Simulation summary

Crystal, Symmetry, Method, Remark, E_f [eV per atom], measured
AuCoSb4, C2/m, vdW-DF2, -, 0.4, -
HfZrN2, P-6m2, DFT-PBEsol, -, -1.5, -
CoCl2, C2/m, PET-OMat-S (machine-learned potential), not the ground state; doubtful: it includes the strain energy of another functional's geometry, -0.7, "CoCl2 (R-3m): formation enthalpy = -325.4 kJ/mol, or -1.124 eV/atom (298 K)"
CrDy3Mg2S8, R-3m, DFT-PBE, -, -1.9, -
hexagonal ZnSe, -, revPBE+D3(BJ), -, -0.6, "ZnSe (α, F-43m): formation enthalpy = -170.5 kJ/mol (298.15 K, third-law evaluation, transpiration vapour pressure)"
Na2CdSi, F-43m, DFT-PBE, -, 0.0, -
WNbTaC3, Imm2, DFT (r2SCAN), doubtful: it includes the strain energy of another functional's geometry, -0.4, -
V2Na2O3S3, R3m, DFT-PBE, -, -1.4, -
WCrP2Cl2, P-6m2, DFT-PBEsol, doubtful: it includes the strain energy of another functional's geometry, 0.0, -
Zn4GeSi3As8, P-4, MACE-MPA-0+D3(BJ) (machine-learned potential), -, -0.2, -
Li2H6SeSO10, P1, MACE-MPA-0 (machine-learned potential), -, -1.4, -
AuAgCl2, P3m1, PBE+D3(BJ), -, -0.1, -
ZrLu3N4, Pm-3m, DFT (r2SCAN), doubtful, -2.1, -
TaPb2ScO6, Amm2, revPBE, doubtful: it includes the strain energy of another functional's geometry, -2.2, -
Ga2La3Sr3O10, Fmm2, MACE-MPA-0 (machine-learned potential), -, -2.9, -
SnPbSSe, R3m, DFT (r2SCAN), doubtful: it includes the strain energy of another functional's geometry, -0.5, -
Mg5Se4Te, Imm2, PET-OMAD-S (machine-learned potential), -, -1.1, -
TaSbSe5, I4mm, DFT-PBEsol, -, 0.1, -
Ga5P4As, Imm2, PET-OMat-S+D3(BJ) (machine-learned potential), -, -0.4, -
Mn2DySr3O8, Amm2, PBE+U, -, -2.9, -
Co3LuB2, P6/mmm, DFT-PBE, -, -0.5, -
Hf5Cd, P-62m, DFT-PBEsol, -, 0.0, -
CdZn5S6, P3m1, revPBE, -, -0.7, -
Au2Ga2SbBi3, Pm, DFT-PBEsol, -, 0.0, -
Mo2NbSe4, C2/m, DFT-PBE, doubtful: it includes the strain energy of another functional's geometry, -0.5, -
SnTiPb2O6, P4/mmm, DFT-PBE, -, -1.8, -
Zr2PbSrO6, Pmm2, DFT (LDA), doubtful: it includes the strain energy of another functional's geometry, -3.2, -
Ti2CaS4, C2/m, PET-OMat-S (machine-learned potential), -, -1.6, -
Co2PtTiSi4, Pm, DFT-PBEsol, -, -0.6, -
Ca2Mg4SbBi3, P3m1, DFT (LDA), doubtful: it includes the strain energy of another functional's geometry, -0.6, -
InAgNi, P3m1, LAK, doubtful: it includes the strain energy of another functional's geometry, 0.2, -
B3NPAs, P3m1, DFT-PBE, doubtful: it includes the strain energy of another functional's geometry, 0.0, -